DFT results

* Ni3Si (trinickel silicide) (space group Pm-3m), Mo_i migration: optB86b-vdW on r2SCAN geometries (remark: not checked against measurements) activation energy for migration in three dimensions 1.42 eV, solution energy at the highest saddle point, relative to bulk Mo 5.91 eV
* surface step SiH3CH3(ads) → CH3(ads) + SiH3(ads) on Ni/Si-terminated NiSi(111) with a preadsorbed Cp coverage of 1.9 nm⁻², supercell area of 1.54 nm²: harmonic transition-state theory on r2SCAN+rVV10//rev-vdW-DF2 (remark: the same calculation in rev-vdW-DF2 missed its lab check on clean surfaces' barriers; an adsorbed state may be short-lived; only an estimate, as no saddle converged) log10 kf(200 °C) in s⁻¹ 2.4, log10 kf(300 °C) in s⁻¹ 3.8, log10 kf(400 °C) in s⁻¹ 4.7
* AlTi2C (space group P63/mmc), P_i center, p(P2) = 1 bar, compound formation neglected: DFT-r2SCAN (remark: not checked against measurements; beyond the dilute limit, so only a formal value) log₁₀ solubility of P (P/host atomic ratio) at 100 °C 14.0, log₁₀ solubility of P (P/host atomic ratio) at 400 °C 5.6, log₁₀ solubility of P (P/host atomic ratio) at 800 °C 1.8
* rhombohedral lanthanum aluminum oxide, N_O-V_Al associate, charge +1, C1 symmetry, local vibrational mode: the 2nd highest of 2, an asymmetric O-N-O stretch: DFT-r2SCAN fraction of the mode's kinetic energy localized on the defect's N atom 0.55, fraction of the mode's kinetic energy on one O atom 1.38 Å from the defect N atom 0.26, fraction of the mode's kinetic energy on one O atom 1.34 Å from the defect N atom 0.08, angle between the c axis and the displacement of the defect N atom 67 deg
* stibnite antimony(III) sulfide, Pt_i center: r2SCAN+rVV10 with HSE06 band edges (remark: a lower state may be missing; unreliable, as a larger cell changes the relaxation energy greatly) structural relaxation energy after a defect of charge +4 captures an electron 0.37 eV, average vibrational quantum for electron capture by a centre of charge +4 22 meV
* interstitially incorporated Ga in amorphous Ta40W35Si25, inserted into the largest voids, then relaxed, average over sites: DFT-r2SCAN (remark: this method missed its lab check; a learned potential made the glass; other atoms move most in some hops; some hops don't start from their lowest state; an estimate, as the glass settled further at some sites; the glass settled further at some sites; single hops understate the barrier to diffusion) solution energy at the saddle point of the lowest-barrier hop, relative to bulk Ga 1.89 eV
* interstitially incorporated Co in amorphous ZnSnO3, charge state q = +2, arithmetic mean over cells: DFT-r2SCAN (remark: not checked against measurements; a learned potential made the glass; charge or spin leaves the guest in some cells) energy barrier to migrate 10 Å from the most stable site 1.99 eV
* Tm-doped monoclinic Hf0.5Zr0.5O2 (P21/c) with Tm on 18.8% of cation sites and charge-compensating vacancies on 4.69% of O sites, fully relaxed, single Hf13Zr13Tm6O61 SQS: DFT-PBEsol (remark: not checked against measurements; the polar phase is strongly distorted) energy referenced to the polar Pca21 structure -25.2 meV per formula unit
* first saddle point along the Si–Ge bond-breaking path for Si(GeH3)(OH)2-GeH3 (SiGe cluster model) + H2O in the aqueous phase, 2 further explicit waters, in pure water, associative path; at this point: Si-O forms: B3LYP-D4/C-PCM length of the Si–Ge bond to the leaving group 2.456 Å, imaginary frequency magnitude 91 cm-1, internuclear distance of the nascent Si–O bond 2.238 Å, entering group–reaction centre–leaving group angle 177 deg
* Ta(NH3)Cp(CO)3 adsorbed on N-terminated ε-TaN(10-11): RPBE//rev-vdW-DF2 (remark: the same calculation in rev-vdW-DF2 missed its lab check; some starts fell apart, so it may be short-lived) E_form (ref. Ta(s), CH4(g), H2O(g), NH3(g), H2(g)) 10.47 eV
* MgO (space group Fm-3m), Na on Mg's site, charge 0, spin 1/2, about Cs symmetry: DD-PBE0 on HSE06 geometries (remark: HSE06, which gave the structure, may spread the hole too far; its structure isn't quite that of the measured centre) combined contribution of all magnesium atoms to the net spin magnetisation -0.03 electrons, combined contribution of all sodium atoms to the net spin magnetisation 0.01 electrons, combined contribution of all oxygen atoms to the net spin magnetisation 1.02 electrons
* rutile stannic oxide, Ca_Sn center, charge 0, spin 1, about C2v symmetry, nucleus: Sn with 6 O at 2.06 to 2.07 Å, 3.63 Å from the atom with the most spin, mean of 2 alike: DD-PBE0 on HSE06 geometries integrated spin magnetization in the atom's Voronoi volume 0.000 electrons
* H-Ge(111) surface with each top Ge atom singly terminated, etch step (*Ge)GeH2F + H2O(g) → *GeH + GeH2F(OH)(g) (H2O breaking the last Ge-Ge back bond), cell area 1.25 nm²: transition-state theory on HSE06-D3(BJ)//r2SCAN+rVV10 (remark: r2SCAN+rVV10 missed its lab check on barriers) common logarithm of the rate in s⁻¹ per empty site for crossing the barrier from the gas at 1 Torr and 25 °C -20.0, common logarithm of the rate in s⁻¹ per empty site for crossing the barrier from the gas at 1 Torr and 250 °C -10.5, common logarithm of the rate in s⁻¹ per empty site for crossing the barrier from the gas at 1 Torr and 600 °C -5.3, log10 k (k in s⁻¹, reaction from the adsorbed state, 25 °C) -13.6, log10 k (k in s⁻¹, reaction from the adsorbed state, 250 °C) -2.5
* gas-phase dissociation BMe2(SiMe3) → BMe(SiMe3) + CH3: r2SCAN-D4//ωB97X-D3(BJ) (remark: not checked against measurements) bond cleavage energy at 0 K 3.91 eV
* bixbyite indium sesquioxide, Cd_In center, charge 0, spin 1/2, on the In site with 6 O at a mean 2.19 Å, about C2 symmetry, nucleus: In with 6 O at 2.17 to 2.19 Å, 2.19 Å from the atom with the most spin, mean of 2 alike: DFT-HSE06 quadrupolar coupling constant CQ of ¹¹⁵In 158 MHz, ηQ 0.03, integrated spin magnetization in the atom's Voronoi volume -0.002 electrons, atomic s spin population ρs (PAW sphere) -0.003 electrons, p contribution to the site's PAW-sphere spin magnetisation -0.002 electrons, d contribution to the site's PAW-sphere spin magnetisation 0.003 electrons
* bulk AlSb (F-43m) in which Be substitutes for 6.25% of the Al (N_Be = 1.1×10²¹ cm⁻³), periodic dopant array, charge state q = 0, cell fixed to the undoped r2SCAN+rVV10 lattice, no SOC: LAK on r2SCAN geometries (remark: not checked against measurements) relative band velocity at EF (doped/undoped, with the dopant-array band-folding correction) 1.01, unfolded spectral weight at the Fermi wave vector kF 96 %, fraction of the band's weight on beryllium at the Fermi surface 1.9 %, pre-doping band weight on the replaced atom at EF 1.0 %
* amorphous Si40O70 (SiOₓ, x = 1.75), reaction Si-Si + HBr → Si-Br + H-Si of one molecule with one Si-Si bond, local geometry of one site picked for a low-lying saddle point: 2.32 Å bond from the attacked Si (bound to 3 O, 1 Si) to the leaving Si (bound to 3 O, 1 Si, angles to the bond 104°, 114° and 115°): r2SCAN on r2SCAN+rVV10 geometries (remark: the same calculation in r2SCAN+rVV10 missed its lab check on reaction energies; the glass is a bond-switching model; other bonds change too) energy of reaction from the separated gas molecule and glass, negative when energetically favored 0.42 eV
* GaN (gallium(III) nitride), Fe_Ga-O_N associate, charge +1, spin 5/2, about Cs symmetry, nucleus: N with 1 Fe at 1.94 Å and 3 Ga at 1.95 to 1.96 Å, 1.94 Å from the atom with the most spin: r2SCAN on HSE06 geometries (remark: in a test radical the isotropic part was over 25% off the all-electron value) ¹⁴N isotropic hyperfine coupling constant 6.30 MHz, ¹⁴N dipolar HFCC A_dip (A∥ = A_iso + 2A_dip) 0.99 MHz
* HF/4H-SiC(11-20) at 11.2 HF nm⁻², from the clean surface, 1.07 nm² supercell: r2SCAN+rVV10 (remark: a rebuilt layer, which a real surface needn't reach; from a provisional projection) mean ICOHP per H-C bond, added H with 1 C neighbors -8.36 eV, ICOBI_avg (H–C) for added H with 1 H–C bonds 0.88
* aqueous conversion of [Ru(C2H3O2)(OH)3(H2O)2] (octahedral, triplet, ligand bound by 1 carboxyl O) to [Ru(C2H3O2)(OH)3(H2O)2] (octahedral, singlet, ligand bound by 1 carboxyl O), ligand, in any protonation state: acetate: ωB97M-V/SMD//B3LYP-D4 with no outer waters (remark: not checked against measurements) ΔG° at 25 °C 11.5 kJ/mol
* single Ir adatom on monolayer WSe2: rev-vdW-DF2 (remark: the same calculation in r2SCAN+rVV10 missed its lab check on barriers) activation energy for adatom hopping along the easiest direction 1.118 eV
* surface reaction SiHCl3_ad → SiCl3_ad + H_ad on Si-terminated TaSi2(10-12) in the presence of 15.7 coadsorbed F per nm², supercell area of 1.53 nm²: harmonic transition-state theory on optB88-vdW//rev-vdW-DF2 (remark: the same calculation in rev-vdW-DF2 missed its lab check on clean surfaces' barriers; the layer has a lower arrangement that the search missed; the surface itself rearranges; counts from the reactant's rearranged layer; the top may be too high, as its layer is in a higher form than the reactant's; the search may have missed a lower arrangement of the layer; may include a further rebuilding of the surface; may be too fast, as any rise to the separated fragments isn't counted) log10 of the probability of reaction per impinging gas molecule at 300 °C, provided the layer does not block it -16.2
* HfZrO4 (hafnium zirconate) (space group P21), Sr_Hf center, ordered alloy: DFT-HSE06 (remark: the host's gap may be too narrow) (0/−2) thermodynamic transition level above the valence band edge 1.22 eV, (0/−2) thermodynamic transition level below the conduction band edge 4.51 eV
* zinc-blende SiGe (space group F-43m), B_Ge-P_Ge associate, an ordered alloy, charge 0, Cs symmetry, local vibrational mode: the 8th highest of 10, in a phonon gap: DFT-r2SCAN (remark: its lab check passed, but had no case like this) harmonic wavenumber 290 cm-1, ω_harm (defect B: ¹¹B → ¹⁰B) 291 cm-1